Computed values

Within r2SCAN+rVV10, the reaction Ru(dmpd)2 → C14H21Ru* + H* (by C-H scission; Ru(dmpd)2 = bis(2,4-dimethylpentadienyl)ruthenium) at a full inhibitor layer of bis(dimethylamino)dimethylsilane (bound by SiMe2(NMe2)2 → SiC6H17N2* + ½ H2; 1.9 per nm²), less one molecule per cell, on Ru (0001), bare (1.57 nm² cell) (remark: not checked against measurements; a higher saddle may lie on the way; a spectator ligand has slipped on or left its metal; an unconfirmed saddle; the inhibitors move aside, over an unknown barrier) is found to have an apparent barrier (transition state vs. separated reactants) of -0.93 eV and an inhibitor-induced shift in transition-state energy (inhibited minus uninhibited surface, each at its best site) of 2.72 eV.

Within rev-vdW-DF2//r2SCAN+rVV10, the reaction Hf(NMe2)4 → Hf(NMe2)3* + NMe2* (Hf(NMe2)4 = tetrakis(dimethylamido)hafnium) at a full inhibitor layer of diethyl sulfide (bound by Et2S → C4H9S* + ½ H2; 2.7 per nm²) on bare Cu(111) (1.48 nm² cell) (remark: not checked against measurements; from a constrained structure, not a true saddle; the inhibitors move aside, over an unknown barrier) is found to have an apparent barrier (transition state vs. separated reactants) of 0.79 eV and an activation barrier relative to the adsorbed state of 1.43 eV.

Within r2SCAN on r2SCAN+rVV10 geometries, the reaction Si-N + H2O → Si-OH + H-N of one molecule with one Si-N bond in hydrogenated amorphous silicon carbonitride (SiCN:H) with 39% H (modelled as Si36N22C28H54) (at one 1.72 Å bond picked as typical, with the attacked Si bonded to 4 N, and the leaving N to 3 Si at angles of 120° and 127° to the bond) (remark: barely checked against measurements; the glass is a bond-switching model; other bonds change too; probably about 0.2 eV too low, to judge by coupled cluster on molecules; the attacked bond doesn't fully break) is found to have an ETS (vs. free gas + empty glass) of 1.64 eV and an activation energy Ea from the lowest-energy pre-reaction state at the bond of 1.86 eV.

Within ωB97M-V//r2SCAN+rVV10, the reaction MoO2Br* + H2 → MoHOBr(OH)* on β-Si3N4(0001) with 6.0 OH and 6.0 NH per nm², carrying the product of O-H* + MoO2Br2 → O-MoO2Br* + HBr (1.50 nm² cell) (remark: not checked against measurements; the reference surface relaxed to a lower form; the slab has a lower form) is found to have an apparent barrier (transition state vs. separated reactants) of 1.62 eV and an energy change of reaction from isolated reactants to adsorbed products of 0.11 eV.